r2SCAN+rVV10 run on one Ru atom on a perfect InSe monolayer without a substrate, where it lands (remark: the spin state depends on the k-mesh) finished: site-projected moment of Ru (Hirshfeld scheme) = 2.67 μ_B, M_tot = 4 μ_B
r2SCAN+rVV10 run on one Ru atom on a free-standing graphene membrane with a N-substituted one-ring nanopore (6 C atoms missing, 6 rim atoms replaced by N), where it lands (remark: the spin state depends on the k-mesh) finished: site-projected moment of Ru (Hirshfeld scheme) = 3.10 μ_B, M_tot = 3.97 μ_B
rev-vdW-DF2 run on one Ru atom on free-standing monolayer 1H-TaS2 with O in place of one S of the upper face, at its deepest site finished: site-projected moment of Ru (Hirshfeld scheme) = 0.00 μ_B, M_tot = 0 μ_B